According to MS0, TaRuRhGa in F-43m, cubic (constrained to the ZrRuRhGa lattice) has a theoretical E_g of 0.0 eV.